First-principles data

Crystal; Case; Method; Result
gaseous Hf(NMe2)2(OiPr)⁺; singlet, cation of: bis(dimethylamido)(isopropoxo)hafnium; ωB97X-D3(BJ); zero-point vibrational energy (ZPVE) 7.185 eV
gaseous InMe2(NH3); name: amminedimethylindium; ωB97X-D3(BJ); zero-point vibrational energy (ZPVE) 2.917 eV
gaseous AlH(NHMe); name: hydrido(methylamido)aluminium; ωB97X-D3(BJ); "zero-point vibrational energy (ZPVE) 1.646 eV; minimum harmonic frequency ω_min 171 cm^-1; highest harmonic vibrational frequency 3621 cm^-1"
gaseous GaF3(py)⁻; doublet, anion of: trifluoro(pyridine)gallium; ωB97X-D3(BJ); zero-point vibrational energy (ZPVE) 2.559 eV
gaseous Te(SiMe3)Cl⁺; doublet, cation of: chloro(trimethylsilyl)tellurium; ωB97X-D3(BJ); zero-point vibrational energy (ZPVE) 3.090 eV
gaseous GaCl2(OH)⁺; doublet, cation of: dichloro(hydroxo)gallium; ωB97X-D3(BJ); "zero-point vibrational energy (ZPVE) 0.413 eV; minimum harmonic frequency ω_min 91 cm^-1; highest harmonic vibrational frequency 3704 cm^-1"
gaseous InH2⁺; singlet, cation of: indium dihydride; ωB97X-D3(BJ); zero-point vibrational energy (ZPVE) 0.337 eV
gaseous Ti(C5Me5)(OMe)3; name: trimethoxo(pentamethylcyclopentadienyl)titanium; ωB97X-D3(BJ); zero-point vibrational energy (ZPVE) 9.556 eV